DFT results

PBEsol run on willemite-II Si3N4 [I-43d], at 6 GPa finished: frequency of the lowest Γ-point optical mode (negative values denote imaginary frequencies) = 270.7 cm-1, average high-frequency dielectric constant = 4.698; vs lab value: Si3N4 (phase not stated) at ambient pressure: electronic permittivity = 4
PBE run on trigonal B₂NP [No. 156] finished: frequency of the lowest Γ-point optical mode (negative values denote imaginary frequencies) = 279.3 cm-1